Simulation summary

1. Ni3N (space group P6322): DFT-r2SCAN average DOS within approximately ±0.2 eV of the Fermi level 0.569 states/eV per atom
2. Au₂AgZn (space group P4/mmm, no. 123): r2SCAN+SOC average DOS within approximately ±0.2 eV of the Fermi level 0.262 states/eV per atom, Fermi-surface average of vF 11.74 10⁵ m/s
3. CaSc2Au3 (space group P4/mmm): DFT-PBEsol average DOS within approximately ±0.2 eV of the Fermi level 0.676 states/eV per atom, Voigt–Reuss–Hill shear modulus 35.70 GPa, modulus of elasticity (Hill average) 94.65 GPa, C11 130.0 GPa, C12 71.05 GPa, C13 68.08 GPa
4. MAX-phase Zr₂InN, (112̄0) plane strained biaxially by -1%: DFT-r2SCAN average DOS within approximately ±0.2 eV of the Fermi level 0.399 states/eV per atom, ΔE vs. the undeformed cell 3.143 meV/atom, ⟨σ∥⟩ (tension positive) -2.915 GPa